DFT results

* Na2CuO2 in Cmc21: r2SCAN volume 12.1 Å³/atom
* gittinsite (CaO₇Si₂Zr): r2SCAN formation energy from the elements -3.35 eV/atom